Computed values

| Compound | Symmetry | System | Method | Result |
|---|---|---|---|---|
| Pt2Ir3Al5 | P4/mmm | lattice fixed to that of Pt2Ni3Al5 | DFT (r2SCAN) | mean distance to the nearest neighbour 2.547 Å; mean distance from the Ir site to its first shell of neighbours 2.677 Å |
| C4H12Br2CuN20 | P4nc | on the lattice of C4H12Cl2CuN20 | r2SCAN+D3(BJ) | mean distance to the nearest neighbour 1.234 Å; mean distance from the Br site to its first shell of neighbours 2.551 Å |
| Hg2SnGeSb3P | P1 | on the lattice of Hg2SnGeAs3P | DFT (r2SCAN) | mean distance to the nearest neighbour 2.482 Å; mean distance from the Sb site to its 4 nearest neighbours 2.726 Å |
| Ti2V2CN3 | Cmmm | +3.6% [001] uniaxial strain, lateral dimensions fixed | DFT (r2SCAN) | mean distance to the nearest neighbour 2.068 Å; shortest distance from Ti to its first shell of neighbours 2.076 Å; longest distance from Ti to its first shell of neighbours 2.134 Å |